First-principles data

At the BEEF-vdW level, the P_Te defect (site 1 of 2) in Y8CuAs3Te4 in R-3m, rhombohedral (1 out of 8) shows an energy of substitution of -0.3 eV.
According to mBEEF, Sn substituting for Al in NbRu2Al in Fm-3m (1 in 8) has an energy of substitution of 1.8 eV.